Computed values

When In₃GaO₆ (R3̄, rhombohedral) is calculated with r2SCAN meta-GGA, the ΔHf is -1.89 eV per atom.